Sr2PdAg (010) surface (space group P21/m), slab thickness = 4.6 Å | HSE06 | vacuum work function: 2.8 eV
Zr5Cu2Al (space group I4/mmm), (100) surface, 6.4 Å film | HSE06 | vacuum work function: 3.7 eV
Y3NiIn5, (10-10) surface slab, thickness: approx. 13 Å, indexing: ordered cell, substitution: Tl for outermost In | r2SCAN | vacuum work function: 3.7 eV
Ir5InGa4 (space group P4/mmm), (101) surface, 11.8 Å film | PBEsol | vacuum work function: 4.4 eV
NbMoPt4 (110) surface (space group Pmmm), slab thickness = 6.8 Å | WC | vacuum work function: 4.8 eV
Mg6Ga2N (space group Fm-3m), (111) surface, 5.0 Å film | r2SCAN | vacuum work function: 4.0 eV
Pd4Sn (100) surface (space group Fdd2), slab thickness = 4.8 Å | HSE06 (remark: doubtful: the cells may differ in a second way, such as a distortion that only some of them made, so their differences needn't come from the stated change) | vacuum work function: 5.1 eV
NiAuSn4 (101) surface (space group P4/mmm), slab thickness = 3.7 Å | HSE06 (remark: doubtful) | vacuum work function: 4.3 eV